Simulation summary

hydroxylated rutile SnO2(110), with 4.7 terminal OH and 4.7 bridging OH per nm², reaction O-H* + GaEt3 → O-GaEt2* + C2H6 (first ligand exchange), 1.29 nm² cell
functional: r2SCAN+rVV10
remark: this method missed its lab check on barriers; other bonds change too; sensitive to the slab's thickness
activation barrier (from the adsorbed state): 0.43 eV
transition-state energy (relative to the separated reactants): -0.61 eV
reverse barrier (from the adsorbed products): 1.83 eV
overall barrier (largest rise from any state to a later one, desorption included): 0.43 eV

amorphous HfO2 with 6.7 OH/nm², reaction C4H9S* + H* → BuSH at a full inhibitor layer of butanethiol (bound by BuSH + OH* → C4H9S* + H2O; 3.3 per nm²), A = 1.19 nm² per cell
functional: optB88-vdW//r2SCAN+rVV10
remark: r2SCAN+rVV10 missed its lab check on layers' densities and losses; one patch of a glass that a learned potential made
activation barrier: 0.87 eV
reaction energy (to the adsorbed products): 0.87 eV
reaction energy (to the separated products): 2.41 eV
desorption energy of the gaseous product: 1.54 eV